DFT results

1. Si(100)-(2×1) surface with every surface dimer terminated by one Cl per atom, etch step (*O)2(*SiCl)SiCl + Cl(g) → (*O)2SiCl2 + *SiCl• (Cl• breaking the Si-Si dimer bond; O inserted in two of its back bonds), 1.18 nm² cell: transition-state theory on r2SCAN+rVV10 (remark: this method missed its lab check on barriers; a lower path may exist; semilocal DFT tends to lower or remove radicals' barriers) log10 of the rate constant of crossing the barrier in s⁻¹ (from the adsorbed state, 25 °C) 6.6, log10 of the rate constant of crossing the barrier in s⁻¹ (from the adsorbed state, 250 °C) 9.1, log10 of the rate constant of crossing the barrier in s⁻¹ (from the adsorbed state, 600 °C) 10.4
2. amorphous SiO2 with 4.1 × 10¹⁴ OH groups/cm², reaction O-Si(NCO)3* + H2O → O-Si(NCO)2(OH)* + HNCO (co-reactant's ligand exchange; following O-H* + Si(NCO)4 → O-Si(NCO)3* + HNCO; the grafted Si is bonded to one O of the surface), 1.45 nm² cell: transition-state theory on rev-vdW-DF2//r2SCAN+rVV10 (remark: r2SCAN+rVV10 missed its lab check on barriers; a higher saddle may lie on the way; one patch of a glass that a learned potential made) log10 of the rate constant of crossing the barrier in s⁻¹ (from the adsorbed state, 300 °C) 5.5, log10 of the rate constant of crossing the barrier in s⁻¹ (from the adsorbed state, 400 °C) 6.2